| crystal | space group | functional | result | experiment |
|---|---|---|---|---|
| tetragonal Mn$_2$Sb | P4/nmm | DFT-r2SCAN | energy of formation -0.17 eV/atom | formation enthalpy = -7.8 kcal/mol (298 K) |
| TiWIr$_6$ | P$\bar{6}$m2 | DFT-r2SCAN | permittivity at 633 nm (ε1) 21; permittivity at 633 nm (ε2) 33 | - |
| La$_5$Ir$_6$In$_{11}$ | Cmmm | DFT-r2SCAN | states at the Fermi level 0.42 per eV per atom | - |
| Sc$_4$AuAlC$_2$ | P$\bar{6}$m2 | DFT-r2SCAN | absorption of a small sphere in water (400 to 700 nm) 18 μm²/μm³; absorption of a small sphere in water (700 to 1350 nm) 7.6 μm²/μm³ | - |